Relaxed structures from a DFT study of F2 adsorbed on hydroxylated β-Ga2O3(010), with 5.8 terminal OH and 5.8 bridging OH per nm²

They can include metastable forms and reference structures, such as a clean host or a free molecule. Learned potentials proposed many of the starting structures, and made any amorphous part.

A slab (F2Ga48H32O88), relaxed in r2SCAN+rVV10 with the first 64 atoms held:
170
Lattice="11.595 0 0 -2.9132 11.8541 0 0 0 29" pbc="T T F"
H 0.086 2.013 5
H 5.877 2.017 5.003
H 3.481 5.823 5.08
H 9.279 5.826 5.08
H 0.776 6.104 5.14
H 6.575 6.106 5.142
H 3.143 9.469 5.338
H 8.938 9.467 5.337
O 2.661 6.245 5.365
O 8.458 6.245 5.366
O -0.102 5.953 5.536
O 5.697 5.956 5.538
O 2.764 10.25 5.752
O 8.56 10.249 5.751
O -0.211 1.915 5.909
O 5.583 1.913 5.912
H -0.789 7.461 6.334
H 5.008 7.463 6.335
H 4.661 0.448 6.402
H 10.461 0.448 6.402
H -1.98 11.414 6.382
H 3.818 11.414 6.382
H 4.384 3.201 6.571
H 10.173 3.206 6.567
Ga 0.117 4.928 7.009
Ga 5.914 4.929 7.009
Ga 2.827 6.977 6.999
Ga 8.624 6.977 7
O 1.466 0.061 7.066
O 7.263 0.061 7.067
O -1.32 7.886 7.054
O 4.476 7.888 7.054
O 1.3 11.826 7.138
O 7.098 11.827 7.137
O 1.547 3.789 7.156
O 7.344 3.789 7.156
O 4.306 3.982 7.152
O 10.102 3.982 7.155
O 1.374 8.075 7.207
O 7.172 8.075 7.207
Ga 1.709 9.922 7.244
Ga 7.506 9.922 7.244
Ga 1.116 1.959 7.26
Ga 6.912 1.959 7.261
Ga 2.921 4.041 8.534
Ga 8.717 4.042 8.535
Ga 4.236 1.048 8.644
Ga 10.034 1.049 8.644
O 2.686 2.036 8.598
O 8.483 2.036 8.598
O 0.06 5.902 8.586
O 5.857 5.903 8.587
O 2.857 5.961 8.554
O 8.654 5.961 8.554
Ga -0.029 7.827 8.558
Ga 5.768 7.827 8.558
O 0.17 9.835 8.603
O 5.967 9.835 8.604
Ga -1.381 10.825 8.586
Ga 4.416 10.825 8.587
O 2.834 9.941 8.747
O 8.632 9.941 8.747
O 0.025 1.931 8.768
O 5.823 1.93 8.769
O 4.148 3.978 10.047
O 9.946 3.979 10.049
O -1.294 7.878 10.041
O 4.505 7.881 10.04
O 1.541 3.847 10.133
O 7.338 3.847 10.135
Ga -0.036 4.838 10.068
Ga 5.76 4.837 10.069
Ga 2.899 7.001 10.076
Ga 8.693 7 10.076
O 1.33 8.013 10.14
O 7.129 8.015 10.138
O 4.276 0.044 10.186
O 10.073 0.049 10.188
Ga 1.329 1.87 10.219
Ga 7.129 1.87 10.223
Ga 1.55 9.989 10.209
Ga 7.347 9.993 10.211
O -1.399 11.816 10.155
O 4.394 11.815 10.157
Ga 2.984 4.043 11.566
Ga 8.782 4.042 11.566
O 0.046 5.9 11.57
O 5.85 5.902 11.566
O 2.814 5.961 11.596
O 8.615 5.96 11.599
Ga -0.129 7.814 11.566
Ga 5.673 7.817 11.566
O 5.888 9.802 11.646
Ga 4.354 1.065 11.723
Ga 10.149 1.064 11.733
O 0.173 1.919 11.743
O 5.97 1.92 11.748
O 2.777 2.055 11.658
O 8.572 2.059 11.66
O 0.09 9.799 11.65
O 2.707 9.94 11.742
O 8.507 9.945 11.743
Ga -1.478 10.817 11.708
Ga 4.32 10.812 11.711
O 4.298 4.001 12.989
O 10.089 4.002 13.004
O 4.386 7.847 13.019
O -1.41 7.852 13.027
Ga 0.085 4.884 13.086
Ga 5.88 4.899 13.091
Ga 2.807 6.952 13.147
Ga 8.599 6.962 13.144
O 4.267 0.024 13.246
O 1.644 3.908 13.166
O 7.431 3.902 13.18
O 1.249 7.941 13.165
O 7.047 7.952 13.152
Ga 1.442 9.95 13.219
Ga 7.237 9.957 13.227
O 10.062 0.03 13.252
Ga 1.412 1.905 13.258
Ga 7.205 1.896 13.267
O -1.43 11.827 13.265
O 4.355 11.828 13.261
Ga 3.246 3.997 14.532
Ga 9.009 3.99 14.523
Ga -0.287 7.84 14.533
Ga 5.497 7.853 14.536
O 0.032 1.966 14.646
O 2.787 2.169 14.636
O 8.586 2.156 14.635
O 0.113 5.945 14.606
O 5.919 5.972 14.595
O 0.06 9.697 14.597
O 5.84 9.698 14.586
O 5.839 1.927 14.697
O 2.868 5.881 14.684
O 8.665 5.887 14.678
O 2.768 9.873 14.709
O 8.53 9.877 14.733
Ga 4.213 1.039 14.782
Ga 10.018 1.02 14.822
Ga -1.42 10.77 14.784
Ga 4.405 10.813 14.808
H -0.032 2.746 15.229
H 5.678 2.777 15.181
H -0.335 5.458 15.338
H 5.49 5.457 15.329
H 3.387 6.383 15.38
H 9.189 6.39 15.367
H 2.239 10.1 15.494
H 8.007 10.309 15.454
O 4.642 4.055 15.777
O 10.337 4.036 15.866
O -1.333 7.516 16.026
O 4.45 7.52 16.024
O 1.312 11.806 16.283
O 7.361 11.831 16.273
O -1.234 11.459 16.442
O 4.591 11.546 16.435
H -1.678 8.289 16.482
H 4.16 8.278 16.536
H 6.864 0.38 16.645
H 0.355 11.703 16.577
H 4.513 3.758 16.7
H 6.489 11.665 16.675
H 0.91 0.097 16.753
H 10.047 4.021 16.782
F 4.457 1.503 17.306
F 4.609 2.908 18.166

A slab (F2Ga48H32O88), relaxed in r2SCAN+rVV10 with the first 64 atoms held:
170
Lattice="11.595 0 0 -2.9132 11.8541 0 0 0 29" pbc="T T F"
H 0.086 2.013 5
H 5.877 2.017 5.003
H 3.481 5.823 5.08
H 9.279 5.826 5.08
H 0.776 6.104 5.14
H 6.575 6.106 5.142
H 3.143 9.469 5.338
H 8.938 9.467 5.337
O 2.661 6.245 5.365
O 8.458 6.245 5.366
O -0.102 5.953 5.536
O 5.697 5.956 5.538
O 2.764 10.25 5.752
O 8.56 10.249 5.751
O -0.211 1.915 5.909
O 5.583 1.913 5.912
H -0.789 7.461 6.334
H 5.008 7.463 6.335
H 4.661 0.448 6.402
H 10.461 0.448 6.402
H -1.98 11.414 6.382
H 3.818 11.414 6.382
H 4.384 3.201 6.571
H 10.173 3.206 6.567
Ga 0.117 4.928 7.009
Ga 5.914 4.929 7.009
Ga 2.827 6.977 6.999
Ga 8.624 6.977 7
O 1.466 0.061 7.066
O 7.263 0.061 7.067
O -1.32 7.886 7.054
O 4.476 7.888 7.054
O 1.3 11.826 7.138
O 7.098 11.827 7.137
O 1.547 3.789 7.156
O 7.344 3.789 7.156
O 4.306 3.982 7.152
O 10.102 3.982 7.155
O 1.374 8.075 7.207
O 7.172 8.075 7.207
Ga 1.709 9.922 7.244
Ga 7.506 9.922 7.244
Ga 1.116 1.959 7.26
Ga 6.912 1.959 7.261
Ga 2.921 4.041 8.534
Ga 8.717 4.042 8.535
Ga 4.236 1.048 8.644
Ga 10.034 1.049 8.644
O 2.686 2.036 8.598
O 8.483 2.036 8.598
O 0.06 5.902 8.586
O 5.857 5.903 8.587
O 2.857 5.961 8.554
O 8.654 5.961 8.554
Ga -0.029 7.827 8.558
Ga 5.768 7.827 8.558
O 0.17 9.835 8.603
O 5.967 9.835 8.604
Ga -1.381 10.825 8.586
Ga 4.416 10.825 8.587
O 2.834 9.941 8.747
O 8.632 9.941 8.747
O 0.025 1.931 8.768
O 5.823 1.93 8.769
O 4.149 3.98 10.047
O 9.947 3.979 10.048
O -1.293 7.88 10.041
O 4.505 7.882 10.044
O 1.541 3.847 10.133
O 7.339 3.848 10.133
Ga -0.036 4.837 10.067
Ga 5.761 4.838 10.067
Ga 2.898 7.001 10.077
Ga 8.695 7.001 10.076
O 1.33 8.013 10.138
O 7.128 8.015 10.143
O 4.276 0.047 10.188
O 10.073 0.046 10.188
Ga 1.331 1.868 10.22
Ga 7.129 1.87 10.218
Ga 1.547 9.991 10.209
Ga 7.349 9.99 10.215
O -1.401 11.813 10.156
O 4.398 11.815 10.153
Ga 2.982 4.044 11.563
Ga 8.784 4.042 11.564
O 0.047 5.9 11.566
O 5.85 5.904 11.566
O 2.819 5.964 11.6
O 8.613 5.963 11.599
Ga -0.126 7.815 11.566
Ga 5.669 7.819 11.573
O 0.09 9.8 11.648
Ga 4.354 1.064 11.732
Ga 10.152 1.058 11.734
O 0.173 1.916 11.744
O 5.972 1.918 11.739
O 2.777 2.058 11.656
O 8.576 2.054 11.657
O 5.889 9.8 11.656
O 2.706 9.94 11.741
Ga -1.478 10.816 11.714
Ga 4.319 10.809 11.7
O 8.504 9.945 11.75
O 4.294 4 12.994
O 10.095 3.999 13.001
O -1.412 7.848 13.023
O 4.391 7.85 13.034
Ga 0.085 4.89 13.085
Ga 5.884 4.879 13.075
Ga 8.598 6.961 13.145
O 1.639 3.906 13.164
O 7.445 3.904 13.159
Ga 2.806 6.958 13.152
O 1.245 7.941 13.156
O 7.048 7.959 13.178
Ga 1.433 9.957 13.219
Ga 7.247 9.958 13.243
O 4.266 0.031 13.255
O 10.06 0.029 13.26
Ga 1.412 1.897 13.258
Ga 7.212 1.894 13.252
O -1.432 11.827 13.265
O 4.363 11.82 13.254
Ga 3.221 4.001 14.518
Ga 9.013 3.993 14.515
Ga -0.291 7.847 14.532
O 0.025 1.96 14.649
O 5.817 1.979 14.621
O 2.781 2.17 14.632
O 8.578 2.161 14.635
O 0.112 5.949 14.604
O 5.938 5.939 14.583
Ga 5.502 7.84 14.555
O 0.052 9.694 14.59
O 5.842 9.701 14.624
O 2.863 5.882 14.681
O 8.668 5.886 14.678
O 2.745 9.854 14.709
O 8.547 9.9 14.749
Ga 4.208 1.035 14.813
Ga 10.007 1.027 14.82
Ga -1.393 10.803 14.813
Ga 4.372 10.761 14.769
H -0.037 2.741 15.23
H 5.762 2.75 15.218
H -0.337 5.463 15.335
H 5.477 5.473 15.318
H 3.395 6.398 15.376
H 9.198 6.393 15.363
H 2.218 10.171 15.47
H 8.015 10.3 15.476
O 4.552 4.022 15.86
O 10.336 4.03 15.867
O 4.42 7.443 15.981
O -1.344 7.509 16.02
O 4.509 0.042 16.294
O 4.358 11.802 16.308
O 7.33 11.849 16.285
O -1.179 11.561 16.428
H -1.706 8.28 16.466
H 6.336 0.121 16.563
H 0.933 0.156 16.722
H 0.75 11.725 16.742
H 10.037 4.039 16.78
H 4.261 4.079 16.773
H 4.368 8.01 16.769
H 6.516 11.712 16.785
F 4.414 10.241 17.365
F 4.436 8.877 18.265

A slab (F2Ga48H32O88), relaxed in r2SCAN+rVV10 with the first 64 atoms held:
170
Lattice="11.595 0 0 -2.9132 11.8541 0 0 0 29" pbc="T T F"
H 0.086 2.013 5
H 5.877 2.017 5.003
H 3.481 5.823 5.08
H 9.279 5.826 5.08
H 0.776 6.104 5.14
H 6.575 6.106 5.142
H 3.143 9.469 5.338
H 8.938 9.467 5.337
O 2.661 6.245 5.365
O 8.458 6.245 5.366
O -0.102 5.953 5.536
O 5.697 5.956 5.538
O 2.764 10.25 5.752
O 8.56 10.249 5.751
O -0.211 1.915 5.909
O 5.583 1.913 5.912
H -0.789 7.461 6.334
H 5.008 7.463 6.335
H 4.661 0.448 6.402
H 10.461 0.448 6.402
H -1.98 11.414 6.382
H 3.818 11.414 6.382
H 4.384 3.201 6.571
H 10.173 3.206 6.567
Ga 0.117 4.928 7.009
Ga 5.914 4.929 7.009
Ga 2.827 6.977 6.999
Ga 8.624 6.977 7
O 1.466 0.061 7.066
O 7.263 0.061 7.067
O -1.32 7.886 7.054
O 4.476 7.888 7.054
O 1.3 11.826 7.138
O 7.098 11.827 7.137
O 1.547 3.789 7.156
O 7.344 3.789 7.156
O 4.306 3.982 7.152
O 10.102 3.982 7.155
O 1.374 8.075 7.207
O 7.172 8.075 7.207
Ga 1.709 9.922 7.244
Ga 7.506 9.922 7.244
Ga 1.116 1.959 7.26
Ga 6.912 1.959 7.261
Ga 2.921 4.041 8.534
Ga 8.717 4.042 8.535
Ga 4.236 1.048 8.644
Ga 10.034 1.049 8.644
O 2.686 2.036 8.598
O 8.483 2.036 8.598
O 0.06 5.902 8.586
O 5.857 5.903 8.587
O 2.857 5.961 8.554
O 8.654 5.961 8.554
Ga -0.029 7.827 8.558
Ga 5.768 7.827 8.558
O 0.17 9.835 8.603
O 5.967 9.835 8.604
Ga -1.381 10.825 8.586
Ga 4.416 10.825 8.587
O 2.834 9.941 8.747
O 8.632 9.941 8.747
O 0.025 1.931 8.768
O 5.823 1.93 8.769
O 9.947 3.98 10.047
O -1.29 7.876 10.042
O 4.505 7.88 10.04
O 1.544 3.847 10.138
O 7.338 3.847 10.133
O 4.149 3.976 10.051
Ga -0.035 4.838 10.071
Ga 5.762 4.837 10.068
Ga 2.899 7 10.075
Ga 8.696 7.001 10.075
O 1.333 8.014 10.139
O 7.129 8.013 10.137
O 10.073 0.046 10.184
O 4.273 0.052 10.193
Ga 1.33 1.871 10.211
Ga 7.126 1.869 10.222
Ga 1.55 9.993 10.212
Ga 7.346 9.991 10.212
O -1.399 11.817 10.153
O 4.395 11.814 10.159
Ga 2.988 4.045 11.572
Ga 8.783 4.042 11.565
O 0.056 5.896 11.574
O 5.844 5.901 11.567
O 2.817 5.962 11.599
O 8.613 5.959 11.594
Ga -0.122 7.814 11.567
Ga 5.676 7.82 11.564
O 0.093 9.8 11.645
O 5.892 9.802 11.644
Ga 4.355 1.065 11.739
Ga 10.144 1.062 11.727
O 0.162 1.93 11.724
O 5.969 1.923 11.747
O 2.773 2.059 11.673
O 8.571 2.059 11.656
O 2.707 9.949 11.746
O 8.509 9.94 11.741
Ga -1.475 10.809 11.704
Ga 4.324 10.814 11.716
O 4.284 4.011 13.014
O 10.094 4.005 13
O -1.41 7.843 13.02
O 4.392 7.858 13.017
Ga 0.087 4.89 13.098
Ga 5.879 4.889 13.085
Ga 2.808 6.973 13.138
Ga 8.602 6.951 13.143
O 10.063 0.031 13.245
Ga 1.383 1.894 13.228
O 1.644 3.899 13.194
O 7.436 3.907 13.168
O 1.247 7.948 13.154
O 7.055 7.95 13.156
Ga 1.443 9.95 13.229
Ga 7.252 9.958 13.231
O -1.431 11.831 13.248
O 4.265 0.031 13.264
Ga 7.212 1.899 13.262
O 4.358 11.827 13.269
Ga 3.208 4.046 14.548
Ga 9.02 3.991 14.524
Ga -0.299 7.848 14.535
Ga 5.513 7.853 14.528
O 0.032 1.948 14.625
O 2.831 2.132 14.602
O 8.586 2.161 14.628
O 0.127 5.961 14.607
O 5.922 5.964 14.591
O 0.045 9.696 14.583
O 5.851 9.697 14.579
O 5.832 1.968 14.656
O 2.876 5.927 14.686
O 8.665 5.882 14.68
O 2.75 9.877 14.727
O 8.546 9.906 14.744
Ga 10.01 1.021 14.815
Ga -1.399 10.809 14.8
Ga 4.4 10.792 14.81
Ga 4.272 0.975 14.852
H -0.007 2.725 15.214
H 5.716 2.776 15.202
H 5.484 5.464 15.323
H -0.278 5.458 15.354
H 3.401 6.438 15.374
H 9.2 6.39 15.362
H 2.222 10.251 15.469
H 8.012 10.335 15.459
O 4.614 4.047 15.82
O 10.363 4.024 15.838
O -1.36 7.517 16.017
O 4.474 7.522 16.028
F 1.999 3.186 16.131
O 1.555 11.825 16.327
O 7.327 11.837 16.272
H -1.753 8.293 16.428
O 4.565 11.51 16.448
O -1.189 11.584 16.407
H 4.131 8.294 16.485
H 0.925 0.178 16.707
H 4.314 4.035 16.734
H 0.669 11.679 16.707
H 6.457 11.681 16.681
H 6.655 0.056 16.754
H 10.131 4.001 16.77
F 1.467 4.208 17.237

A slab (F2Ga48H32O88), relaxed in r2SCAN+rVV10 with the first 64 atoms held:
170
Lattice="11.595 0 0 -2.9132 11.8541 0 0 0 29" pbc="T T F"
H 0.086 2.013 5
H 5.877 2.017 5.003
H 3.481 5.823 5.08
H 9.279 5.826 5.08
H 0.776 6.104 5.14
H 6.575 6.106 5.142
H 3.143 9.469 5.338
H 8.938 9.467 5.337
O 2.661 6.245 5.365
O 8.458 6.245 5.366
O -0.102 5.953 5.536
O 5.697 5.956 5.538
O 2.764 10.25 5.752
O 8.56 10.249 5.751
O -0.211 1.915 5.909
O 5.583 1.913 5.912
H -0.789 7.461 6.334
H 5.008 7.463 6.335
H 4.661 0.448 6.402
H 10.461 0.448 6.402
H -1.98 11.414 6.382
H 3.818 11.414 6.382
H 4.384 3.201 6.571
H 10.173 3.206 6.567
Ga 0.117 4.928 7.009
Ga 5.914 4.929 7.009
Ga 2.827 6.977 6.999
Ga 8.624 6.977 7
O 1.466 0.061 7.066
O 7.263 0.061 7.067
O -1.32 7.886 7.054
O 4.476 7.888 7.054
O 1.3 11.826 7.138
O 7.098 11.827 7.137
O 1.547 3.789 7.156
O 7.344 3.789 7.156
O 4.306 3.982 7.152
O 10.102 3.982 7.155
O 1.374 8.075 7.207
O 7.172 8.075 7.207
Ga 1.709 9.922 7.244
Ga 7.506 9.922 7.244
Ga 1.116 1.959 7.26
Ga 6.912 1.959 7.261
Ga 2.921 4.041 8.534
Ga 8.717 4.042 8.535
Ga 4.236 1.048 8.644
Ga 10.034 1.049 8.644
O 2.686 2.036 8.598
O 8.483 2.036 8.598
O 0.06 5.902 8.586
O 5.857 5.903 8.587
O 2.857 5.961 8.554
O 8.654 5.961 8.554
Ga -0.029 7.827 8.558
Ga 5.768 7.827 8.558
O 0.17 9.835 8.603
O 5.967 9.835 8.604
Ga -1.381 10.825 8.586
Ga 4.416 10.825 8.587
O 2.834 9.941 8.747
O 8.632 9.941 8.747
O 0.025 1.931 8.768
O 5.823 1.93 8.769
O 4.15 3.981 10.049
O 9.948 3.985 10.046
O -1.29 7.876 10.044
O 4.507 7.883 10.042
O 7.338 3.849 10.131
O 1.543 3.852 10.132
Ga -0.034 4.846 10.079
Ga 5.762 4.841 10.071
Ga 2.902 7.002 10.074
Ga 8.694 7.004 10.072
O 1.331 8.009 10.143
O 7.127 8.016 10.139
O 4.276 0.043 10.185
O 10.072 0.048 10.188
Ga 1.33 1.872 10.211
Ga 7.128 1.869 10.22
Ga 1.552 9.987 10.215
Ga 7.344 9.993 10.212
O -1.4 11.814 10.153
O 4.394 11.813 10.158
O 2.777 2.058 11.646
Ga 8.778 4.049 11.556
Ga 2.983 4.05 11.564
O 0.053 5.892 11.595
O 5.843 5.903 11.574
O 2.819 5.968 11.597
O 8.609 5.967 11.592
Ga -0.123 7.807 11.571
Ga 5.673 7.821 11.57
Ga 4.356 1.065 11.723
Ga 10.147 1.064 11.732
O 0.167 1.93 11.729
O 5.971 1.922 11.743
O 8.572 2.06 11.654
O 0.097 9.79 11.651
O 5.891 9.806 11.651
O 2.711 9.933 11.748
O 8.503 9.943 11.745
Ga -1.472 10.799 11.697
Ga 4.319 10.813 11.714
O 4.285 3.998 13.007
O 10.071 4.008 12.992
O -1.41 7.855 13.024
O 4.386 7.85 13.024
Ga 0.073 4.862 13.116
Ga 5.867 4.89 13.093
Ga 2.804 6.958 13.148
Ga 8.6 6.965 13.137
O 4.278 0.024 13.24
Ga 1.416 1.891 13.217
O 1.65 3.91 13.162
O 7.424 3.908 13.165
O 1.246 7.948 13.189
O 7.045 7.952 13.163
Ga 1.452 9.954 13.239
Ga 7.243 9.97 13.232
O -1.42 11.824 13.236
O 10.081 0.052 13.268
Ga 7.22 1.898 13.255
O 4.37 11.831 13.261
Ga 3.195 3.985 14.525
Ga 8.984 4.005 14.508
Ga -0.3 7.852 14.54
Ga 5.504 7.854 14.535
O 0.026 2.06 14.588
O 2.791 2.13 14.598
O 8.593 2.174 14.63
O 0.089 5.936 14.629
O 5.895 5.95 14.612
O 0.04 9.713 14.609
O 5.854 9.701 14.587
O 5.841 1.96 14.655
O 2.855 5.884 14.68
O 8.643 5.894 14.666
O 2.755 9.908 14.743
O 8.552 9.899 14.748
Ga 4.24 1.018 14.797
Ga 10.045 1.076 14.827
Ga -1.405 10.821 14.785
Ga 4.412 10.812 14.811
H 5.746 2.752 15.22
H 0.397 2.404 15.424
H -0.358 5.485 15.374
H 5.453 5.475 15.352
H 3.376 6.385 15.372
H 9.165 6.381 15.367
H 8.002 10.33 15.447
H 2.224 10.31 15.469
O 4.515 4.01 15.866
F 10.144 4.112 15.91
O -1.36 7.522 16.017
O 4.45 7.525 16.02
O 10.3 0.013 16.271
O 1.519 11.849 16.274
H -1.753 8.29 16.438
O 4.631 11.549 16.434
O -1.382 11.749 16.363
H 4.101 8.298 16.472
H 1.768 1.516 16.605
H 6.77 0.19 16.726
H 0.678 11.683 16.72
H 6.52 11.726 16.695
H -2.294 11.769 16.71
O 1.691 2.507 16.78
H 4.186 3.894 16.763
F 0.95 2.455 18.021
